Computed values

With transition-state theory on r²SCAN+rVV10 (no better than guessing on published processes), we obtain for the initial uptake of tricarbonyl(trimethylenemethane)ruthenium after the inhibitor acetylacetone (enol) (100 Pa; a layer with a one-molecule gap in each cell wherever it stays) on bare Ru(0001) versus amorphous SiO2 with 4.1 OH per nm² (precursor at 10 Pa) (remark: this method missed its lab check on sticking probabilities; first steps on ideal surfaces, not a film's selectivity; one patch of a glass that a learned potential made; the reference surface relaxed to a lower form; the slab has a lower form; this approach missed its lab check on selectivity; uptake on Ru(0001) is rough) an orders of magnitude by which uptake on Ru(0001) is faster than on SiO₂ at 150 °C of 7.6.